Calculated properties

[hybrid DFT (HSE06)] CdZn₇S₆Te₂ (space group No. 156), neutral vacancy on the sulfur sublattice (V_S) (site 6 of 6), 48-atom supercell: calculated widest DOS gap near the Fermi level E_F = 0.869 eV, calculated HOMO-LUMO energy gap ΔE_HL = 0.869 eV
[DFT (r2SCAN)] Np4S3O (space group Pm-3m) (remark: doubtful: the cell and its end members may not have kept one structure): energy relative to the composition-weighted average of NpS and NpO in their Fm3̄m forms = 130.3 meV atom⁻¹
[DFT (r2SCAN)] CaIrNi (space group No. 12): average DOS within approximately ±0.4 eV of the Fermi level = 0.675 states/eV per atom
[HSE12s] LaVN₂ (101̄0) (space group No. 152), 11.2 Å thick (remark: doubtful): WF = 3.02 eV
[DFT-PBEsol] NaAlSe₂ (100) (space group No. 140), 15.1 Å thick: conduction band minimum below the vacuum level = 3.71 eV
[DFT-PBEsol] strontium zinc oxide (112̄0) (space group No. 166), 7.6 Å thick: conduction band minimum below the vacuum level = 2.38 eV
[MS-PBEl] MgLaCuZn (space group F-43m), (110) surface, 12.2 Å film: average DOS within approximately ±0.2 eV of the Fermi level = 0.584 states/eV per atom
[DFT (LDA)] H4Hg2N2BrCl (space group Pmm2): Hill-averaged shear modulus G_H = 12.03 GPa, Young's modulus (Voigt–Reuss–Hill average) = 33.33 GPa, maximum phonon frequency at Γ (simulation cell) = 3135 1/cm, ν_VRH = 0.386, v_L (polycrystal) = 3.204 km s⁻¹, transverse elastic wave velocity in the polycrystal = 1.382 km s⁻¹
[HSEsol+SOC] BaIrIn2 (space group Cmcm): average DOS within approximately ±0.2 eV of the Fermi level = 0.444 states/eV per atom
[N12] ScRu₂Ga₂ (space group No. 127), germanium at the gallium position (Ge_Ga), 1 out of 12: average DOS within approximately ±0.4 eV of the Fermi level = 0.466 states/eV per atom
[vdW-DF2] RuCo3Ge3Si (space group R3), neutral Ru-on-Ge antisite, 32-atom cell, from the pure elements (remark: doubtful: it includes the strain energy of another functional's geometry): defect formation enthalpy ΔH_f = 0.80 eV
[DFT-PBEsol] TbAl₂Ge₂ (112̄0) (space group No. 164), 4.2 Å thick: ⟨d_NN⟩ = 2.606 Å, film thickness (nucleus to nucleus) = 2.550 Å, shortest interatomic distance = 2.527 Å
[DFT (r2SCAN)] Ti₅PdSb₂ (100) (space group No. 140), 10.4 Å thick: WF = 4.27 eV
[DFT-PBEsol] AlB2-type molybdenum diboride (112̄0), 7.5 Å thick: calculated band gap = 0.00 eV [observed: bulk MoB2 (hexagonal, P6/mmm): band gap 0 eV (metallic, no gap)]
[DFT-PBEsol] Mo3InS3 (space group P63/m): volume = 19.4 Å3/atom
[mBEEF] alpha-zinc orthovanadate, tungsten at the zinc position (W_Zn) (site 2 of 2), 1 out of 6: cell spin magnetic moment = 4 Bohr magnetons, maximum local spin moment = 1.300 Bohr magnetons
[PBEsol+SOC] Cu₂Ru₃O₈ (100) (space group No. 12), 4.7 Å thick (remark: doubtful: it includes the strain energy of another functional's geometry): surface formation energy = 0.36 J/m^2
[TASK] Mg3InAlO6 (space group R3m), neutral Mg vacancy (site 3 of 3), 33-atom cell: cell spin magnetic moment = 2 Bohr magnetons, maximum local spin moment = 0.462 Bohr magnetons
[DFT (r2SCAN)] gadolinium chromite (100) (space group No. 62), 11.0 Å thick (remark: not the ground state): conduction band minimum below the vacuum level = 3.22 eV
[DFT-PBEsol] MgHgZnS₃ (space group No. 156), neutral vacancy on the zinc sublattice (V_Zn) (site 2 of 2), 48-atom supercell (remark: doubtful: the moment doesn't fit the electron count, so bands are partly filled on this k-mesh): calculated widest DOS gap near the Fermi level E_F = 0.888 eV, calculated HOMO-LUMO energy gap ΔE_HL = 0.000 eV
[DFT-PBEsol] HgSbAs (112̄0) (space group No. 156), 15.8 Å thick: WF = 4.41 eV
[MS0] Ba₅ZnIn₂, film, in (010) orientation,, film thickness ~7 Å, plane indexed on the ordered lattice: average DOS within approximately ±0.2 eV of the Fermi level = 0.810 states/eV per atom
[DFT-PBEsol] WTiO₄ (100) (space group No. 18), 9.3 Å thick: surface formation energy = 1.27 J/m^2
[hybrid DFT (HSE06)] Ca₄FeMn₂C₅ (space group No. 12): calculated band gap = 0.00 eV